Calculated properties

[DFT-PBE] N3Nb2PTa2 (C2, #5) (remark: doubtful: it includes the strain energy of another functional's geometry): excess enthalpy over a mechanical mixture of Imm2 TaNbP2 and Imm2 TaNbN2 = 251.4 meV/atom
[DFT-PBEsol] NNb2P3Ta2 (C2, #5): excess enthalpy over a mechanical mixture of Imm2 TaNbP2 and Imm2 TaNbN2 = 217.8 meV/atom